Computed values

crystal & symmetry & system & method & result \\
\hline
ScNaS$_2$ & R$\bar{3}$m, no. 166 & temperature: 300 & DFT-r2SCAN & lattice thermal conductivity along the most conductive direction at room temperature (BTE, r2SCAN) 8.06 W/m-K; direction-averaged phonon thermal conductivity of the isotopically pure crystal at room temperature from the Boltzmann transport equation with r2SCAN 6.50 W/m-K; four-phonon (4ph) share of scattering among the phonons responsible for heat transport at room temperature from the Peierls–Boltzmann equation in r2SCAN 15 %; phonon mean free path at which the normalized cumulative κ$_L$ reaches 0.5 (BTE with r2SCAN, T = 300 K) 13.5 nm \\
Na2InO2F & P-3m1 & temperature: 300 & DFT-r2SCAN & lattice thermal conductivity along the most conductive direction at room temperature (BTE, r2SCAN) 11.25 W/m-K; lattice thermal conductivity along the least conductive direction at room temperature (r2SCAN) 3.50 W/m-K; r2SCAN anisotropy ratio (max/min) of the lattice thermal conductivity κ$_L$ at room temperature 3.2; direction-averaged phonon thermal conductivity of the isotopically pure crystal at room temperature from the Boltzmann transport equation with r2SCAN 8.67 W/m-K; mean ratio of phonon line width to phonon frequency at room temperature (DFT-BTE, r2SCAN) 2.5 %; phonon mean free path at which the normalized cumulative κ$_L$ reaches 0.5 (BTE with r2SCAN, T = 300 K) 19.1 nm \\
Ga$_3$Li$_2$SbO$_8$ & R$\bar{3}$m, no. 166 & - & DFT-r2SCAN & lattice thermal conductivity along the most conductive direction at room temperature (BTE, r2SCAN) 15.28 W/m-K; phonon mean free path at which the normalized cumulative κ$_L$ reaches 0.5 (BTE with r2SCAN, T = 300 K) 63.7 nm; direction-averaged phonon thermal conductivity of the isotopically pure crystal at room temperature from the Boltzmann transport equation with r2SCAN 14.01 W/m-K; four-phonon (4ph) share of scattering among the phonons responsible for heat transport at room temperature from the Peierls–Boltzmann equation in r2SCAN 3 % \\
Al$_3$ScO$_3$N$_2$ & P6$_3$mc, no. 186 & temperature: 300, grain: 20 & DFT-r2SCAN & lattice thermal conductivity along the most conductive direction at room temperature (BTE, r2SCAN) 28.28 W/m-K; direction-averaged phonon thermal conductivity of the isotopically pure crystal at room temperature from the Boltzmann transport equation with r2SCAN 25.31 W/m-K; four-phonon (4ph) share of scattering among the phonons responsible for heat transport at room temperature from the Peierls–Boltzmann equation in r2SCAN 3 %; phonon mean free path at which the normalized cumulative κ$_L$ reaches 0.5 (BTE with r2SCAN, T = 300 K) 68.2 nm \\
Be$_2$SrN$_2$ & I4/mcm, no. 140 & temperature: 300 & DFT-r2SCAN & lattice thermal conductivity along the most conductive direction at room temperature (BTE, r2SCAN) 19.47 W/m-K; lattice thermal conductivity along the least conductive direction at room temperature (r2SCAN) 7.95 W/m-K; r2SCAN anisotropy ratio (max/min) of the lattice thermal conductivity κ$_L$ at room temperature 2.4; direction-averaged phonon thermal conductivity of the isotopically pure crystal at room temperature from the Boltzmann transport equation with r2SCAN 15.71 W/m-K; mean ratio of phonon line width to phonon frequency at room temperature (DFT-BTE, r2SCAN) 1.2 %; wave-like tunneling fraction of the lattice thermal conductivity at room temperature from the Boltzmann transport equation with r2SCAN 1 % \\
AgLa$_3$SiSe$_7$ & P6$_3$, no. 173 & temperature: 300 & r2SCAN+rVV10 & lattice thermal conductivity along the most conductive direction at room temperature (BTE, r2SCAN) 2.42 W/m-K; direction-averaged phonon thermal conductivity of the isotopically pure crystal at room temperature from the Boltzmann transport equation with r2SCAN 1.72 W/m-K; four-phonon (4ph) share of scattering among the phonons responsible for heat transport at room temperature from the Peierls–Boltzmann equation in r2SCAN 7 %; phonon mean free path at which the normalized cumulative κ$_L$ reaches 0.5 (BTE with r2SCAN, T = 300 K) 26.9 nm \\
GaZn$_2$CuS$_4$ & P$\bar{4}$2m, no. 111 & temperature: 300 & DFT-r2SCAN & lattice thermal conductivity along the most conductive direction at room temperature (BTE, r2SCAN) 16.38 W/m-K; direction-averaged phonon thermal conductivity of the isotopically pure crystal at room temperature from the Boltzmann transport equation with r2SCAN 16.31 W/m-K; four-phonon (4ph) share of scattering among the phonons responsible for heat transport at room temperature from the Peierls–Boltzmann equation in r2SCAN 14 %; phonon mean free path at which the normalized cumulative κ$_L$ reaches 0.5 (BTE with r2SCAN, T = 300 K) 239.8 nm \\
TaSnN$_3$ & Cc, no. 9 & temperature: 300, grain: 50 & DFT-r2SCAN & lattice thermal conductivity along the most conductive direction at room temperature (BTE, r2SCAN) 12.84 W/m-K; smallest eigenvalue of the κ$_L$ tensor at room temperature (r2SCAN-BTE) 8.29 W/m-K; lattice thermal conductivity anisotropy ratio κ$_{max}$/κ$_{min}$ at room temperature (BTE, r2SCAN) 1.55; direction-averaged phonon thermal conductivity of the isotopically pure crystal at room temperature from the Boltzmann transport equation with r2SCAN 10.51 W/m-K; mean ratio of phonon line width to phonon frequency at room temperature (DFT-BTE, r2SCAN) 1.5 %; wave-like tunneling fraction of the lattice thermal conductivity at room temperature from the Boltzmann transport equation with r2SCAN 1 % \\